According to PBE0-D3(BJ) on r2SCAN+rVV10 geometries, one HCl molecule in amorphous SiO2 of low density (remark: not checked against measurements; the glass is a bond-switching model; in some cells the top is approximate, as no saddle converged) has a barrier to permeation (highest point of the easiest path through the glass, relative to the free gas, median over 5 cells) of -0.07 eV and a barrier to diffusion (highest point of the easiest path through the glass, relative to the lowest site, median over 5 cells) of 0.35 eV.